First-principles data

compound; space group; system; theory; remark; result
LaRhP; P-6m2; -; HSE03+SOC; -; "DOS within ~0.2 eV of EF 0.521 states/eV per atom; Fermi-surface average of vF 5.238 10⁵ m/s"
CoNiZn2; P4/mmm; -; DFT-r2SCAN; -; "DOS within ~0.2 eV of EF 0.562 states/eV per atom; Fermi-surface average of vF 3.362 10⁵ m/s"
Au2NiIn; I4/mmm, no. 139; -; PBEsol+DMFT; -; "maximum dynamically screened moment of a d shell in the paramagnetic state 0.166 Bohr magnetons; instantaneous d-shell moment (maximum over sites) 0.967 Bohr magnetons; mass enhancement factor 1.476"
HfIr; P4/mmm, no. 123; -; DFT-HSE06; -; frequency of the lowest Γ-point optical mode (negative values denote imaginary frequencies) 124.8 1/cm
BaAgZnAl2; Imm2, no. 44; -; HSE12s+SOC; -; calculated bandgap energy 0.0 eV
Pb2SnS2Te; P-3m1, no. 164; -; MACE-MPA-0 (machine-learned potential); without LO-TO splitting; highest-frequency Γ mode without LO–TO splitting 229 1/cm
InGaTe3; P21/m, no. 11; -; r2SCAN+D3(BJ); -; "unit-cell parameter a 7.307 Å; b 4.181 Å; c 11.49 Å; mass per unit volume 5.506 g/cm^3; avg. NN distance rNN 2.687 Å; lattice parameter β (conventional cell) 102.8 deg"
KVOBr3Cl; P1, no. 1; +0.75% biaxial strain in the (001) plane; DSH; -; calculated bandgap energy 3.6 eV
Ag2HgSnSTe3; Cm, no. 8; at 4 GPa; SG4; -; calculated minimum vertical band gap 0.329 eV
Li2ReBr6; R-3, no. 148; -; BEEF-vdW; not the ground state; maximum atom-resolved spin moment 2.353 Bohr magnetons
Cs2VF4; I4/mmm, no. 139; -; DFT-PBEsol; -; maximum atom-resolved spin moment 2.319 Bohr magnetons
Na2CdSiS3Te; Cm, no. 8; -; DFT-HSE06; -; mean Na-site bond distance (CN = 4) 2.880 Å